Computed values

At the r2SCAN+rVV10 level, PbZnTe2 (P3m1, #156) shows a volume of 34 Å³ per atom.
According to EAM (force field), ZrNi6Al (P4/mmm, #123) has a volume of 12 Å³ per atom.